First-principles data

PBEsol predicts that a (100) slab of LaAu2Ag2 (I4/mmm, #139) (8.0 Å film) (remark: doubtful) has a N(E) within ~0.2 eV of EF of 0.490 states/eV per atom.
r2SCAN+D3(BJ) predicts that Zr2TiS4Se2 (Cm, #8) (remark: doubtful) has a me* of 0.73 m_e.
PBEsol predicts that the (010) surface of CdZn3S3Se (Cm) (9.8 Å film) has a specific surface energy of 0.41 J/m^2.
PBEsol gives an In atom occupying a Zn lattice site (site 1 of 2) in Mg2CdZn2Te5 (P1, #1) (1 in 6) (remark: doubtful) a M_tot per cell of 0.106 Bohr magnetons and a maximum site-projected spin moment of 0.023 Bohr magnetons.
r2SCAN+SOC gives an Ag atom occupying a Cu lattice site (site 3 of 3) in Ni6Cu5Al (Immm, #71) (1 in 15) a N(E) within ~0.4 eV of EF of 1.025 states/eV per atom.
GFN1-xTB (tight binding) gives W3SeS5 (Cm, #8) (remark: doubtful: it relaxed to a cell whose proportions differ from the given one's by over 8%) a VRH shear modulus G of 38.41 GPa, a Young's modulus E in the Hill approximation of 95.19 GPa, an energy relative to the composition-weighted average of WS2 and WSe2 in their R3m forms of -11.87 meV atom⁻¹ and a ν_VRH of 0.239.
PET-OMAD-S (machine-learned potential) predicts that a La atom occupying a W lattice site in hexagonal tungsten monocarbide (P-6m2, #187) (1 in 18) has a substitution energy E_sub of 6.15 eV.
PBEsol predicts that a neutral vacant Ni site (8-fold site) in Ni5Ge3 (P63/mcm, #193) (32-atom cell, Ni-rich) has a formation enthalpy of 0.44 eV.
r2SCAN+rVV10 gives a (110) slab of K3Sb2 (C2/c, #15) (6.4 Å film) an EA of 1.43 eV.
PBEsol gives a neutral vacant Si site in CoPdSi (P4/nmm, #129) (24-atom cell) a N(E) within ~0.4 eV of EF of 0.854 states/eV per atom, an electron spin polarization in an energy window around EF of -31.90 %, a M_tot per cell of 5.271 Bohr magnetons and a maximum site-projected spin moment of 1.205 Bohr magnetons.
PBEsol+DMFT predicts that a C atom occupying a N lattice site in antiperovskite Co3CuN (1 in 8) has a maximum long-time d-shell magnetic moment in the paramagnetic phase of 0.902 Bohr magnetons and a largest instantaneous d-shell magnetic moment of 1.609 Bohr magnetons.
r2SCAN gives a neutral Te vacancy in V3Te2 (I4/mmm) (25-atom cell, Te-rich) (remark: doubtful: it includes the strain energy of another functional's geometry) a formation enthalpy of 0.82 eV.
r2SCAN+rVV10 gives a neutral Fe-on-Mn antisite (site 2 of 2) in Mn3FeNi12 (Cmmm) (32-atom cell, from the pure elements) (remark: doubtful: it includes the strain energy of another functional's geometry) a formation enthalpy of 0.30 eV.
r2SCAN gives Ca4Al3Si (Pmm2, #25) an a of 4.199 Å, a unit-cell edge length b of 4.548 Å and a lattice constant c of 11.42 Å.
PBEsol gives the (100) surface of Rh3Ga (Pmmn) (4.4 Å film) a specific surface energy of 1.85 J/m^2.
PBEsol+SOC gives KNaLiNiO2 (I-4m2, #119) a maximum site-projected spin moment of 0.731 Bohr magnetons and a highest atom-resolved orbital moment mL in absolute value of 0.206 Bohr magnetons.
PET-OMat-S (machine-learned potential) predicts that Ti substituting for Nb in Nb6FeSn (Pm-3) (1 in 24) has a substitution energy E_sub of -0.18 eV.
HSE06 predicts that the (11-20) surface of Ir2CoZn (R3m) (4.0 Å film) has a net magnetization of 0.65 Bohr magnetons per atom.
r2SCAN+rVV10 gives Rb2NiBr5 (I4mm, #107) a maximum site-projected spin moment of 0.914 Bohr magnetons.
PBEsol predicts that a neutral Cs interstitial in CsTe2O6 (Fd-3m, #227) (36-atom cell, from the pure elements) has a formation enthalpy of 0.45 eV.
mBEEF predicts that a (11-20) slab of Mg2CdZnSe4 (P3m1, #156) (10.4 Å film) has an EA of 3.65 eV.
OFR2 predicts that a (100) slab of ScMo5 (C2/m, #12) (19.1 Å film) has a N(E) within ~0.2 eV of EF of 0.854 states/eV per atom.
r2SCAN+SOC predicts that a neutral Al interstitial in MoAl12 (Im-3) (52-atom cell) (remark: doubtful) has a N(E) within ~0.4 eV of EF of 0.300 states/eV per atom.
r2SCAN gives an Ir atom occupying a Ta lattice site in anti-CdI2-type ditantalum carbide (1 in 18) a N(E) within ~0.4 eV of EF of 0.299 states/eV per atom.
HSE06 predicts that a (100) slab of CaAuInGa (C2/m, #12) (15.6 Å film) (remark: doubtful: it includes the strain energy of another functional's geometry) has a specific surface energy of 0.75 J/m^2.
r2SCAN predicts that a neutral Hf vacancy (site 1 of 2) in Hf3Zr4N7 (C2/m) (42-atom cell) has a mean outward displacement of first-shell atoms from the defect site of 0.107 Å and a maximum host-atom displacement of 0.114 Å.
PBEsol predicts that IrNi3B2 (C2/m, #12) has a lowest q = 0 optical phonon frequency ν_opt (minus sign if imaginary) of 92.93 cm⁻¹.
HSE06 predicts that a Pd atom occupying a Cu lattice site (site 3 of 4) in MgY3Cu8 (Cm, #8) (1 in 24) has a N(E) within ~0.4 eV of EF of 0.471 states/eV per atom.
AM05 predicts that a W atom occupying a Pt lattice site in fluorite-type PtSn2 (1 in 8) has a N(E) within ~0.4 eV of EF of 0.416 states/eV per atom.
LDA predicts that a sheet of W3MoS4Te4 (Cm) (1 layer) has an EA of 4.02 eV.
PBEsol predicts that a (001) slab of TaGe (P213, #198) (7.6 Å film) has a work function φ of 4.21 eV.
r2SCAN predicts that the (110) surface of Mn2FeAl3 (P4/mmm) (6.0 Å film) (remark: doubtful: it includes the strain energy of another functional's geometry) has a specific surface energy of 1.69 J/m^2.